First-principles data

the gas-phase dissociation SiH2(iBu) → SiH2 + iBu was studied in B2GP-PLYP-D3(BJ)//ωB97X-D3(BJ) (remark: not checked against measurements), where its bond dissociation energy at 0 K equals 2.67 eV.
the gas-phase dissociation SiI2 → SiI + I was studied in CCSD(T)//ωB97X-D3(BJ) (remark: not checked against measurements), where its bond dissociation energy at 0 K equals 2.75 eV.
Within CCSD(T)//ωB97X-D3(BJ), the gas-phase dissociation CH2=CMeCOOMe → CH3OCO + CH3CCH2 (parent molecule: methyl methacrylate) (remark: not checked against measurements) is found to have a bond dissociation energy at 0 K of 4.39 eV.
Within r2SCAN-D4//ωB97X-D3(BJ), the gas-phase dissociation In(EtCp)Me2 → In(EtCp)Me + CH3 (remark: not checked against measurements) is found to have a bond dissociation energy at 0 K of 2.24 eV.
the gas-phase dissociation CoCp(CO)(PH3) → CoCp(CO) + PH3 was studied in r2SCAN-D4//ωB97X-D3(BJ) (remark: not checked against measurements; the double hybrid and the other functionals disagree), where its bond dissociation energy at 0 K equals 1.29 eV.
Within r2SCAN-D4//ωB97X-D3(BJ), the gas-phase dissociation SiCl(NMe2)2 → Si(NMe2)2 + Cl (remark: not checked against measurements) is found to have a bond dissociation energy at 0 K of 3.17 eV.
Within r2SCAN-D4//ωB97X-D3(BJ), the gas-phase dissociation SnMe3(NEt2) → SnMe2(NEt2) + CH3 (remark: not checked against measurements) is found to have a bond dissociation energy at 0 K of 2.48 eV.
Within PBE0-D3(BJ)//ωB97X-D3(BJ), the gas-phase dissociation Sn(O)Me → SnMe + O (remark: not checked against measurements) is found to have a bond dissociation energy at 0 K of 3.64 eV.